Computed values

Hg2Zn3SeS2Te2 in Cm / PBEsol / energy of mixing from Hg2Zn3Se3Te2 and Hg2Zn3S3Te2 in the Cm structure: 1.550 meV/atom
Hg2Zn3Se2STe2 in Cm / PBEsol / energy of mixing from Hg2Zn3Se3Te2 and Hg2Zn3S3Te2 in the Cm structure: 0.195 meV/atom